Task: estimate the r2SCAN+rVV10 result for HgSn2Ge12As2 (space group P-3m1, No. 164).
Answer: magnetic moment per atom 0.00 Bohr magnetons per atom

Q: What does r²SCAN give for FeCo2BeSi2 (space group Cmmm, No. 65) (remark: the magnetic order is undecided)?
A: The maximum on-site magnetic moment is 0.34 μB, the volume magnetization μ0M is 0.07 T and the absolute DOS spin polarization at EF is 46 %.